Computed values

Calculations on a Sr dopant on a Hf site next to an Y dopant on a Hf site in orthorhombic HfO<sub>2</sub> (space group Pca2<sub>1</sub>) with PBE0 (remark: the host may rearrange around Sr_Hf–Y_Hf(+2); the host may rearrange around Sr_Hf(+2)) yield an E<sub>bind</sub> (energy cost of separating the pair) for Sr<sub>Hf</sub>[2+] + Y<sub>Hf</sub>[0] -> (Sr<sub>Hf</sub>-Y<sub>Hf</sub>)[2+] of 0.28 eV.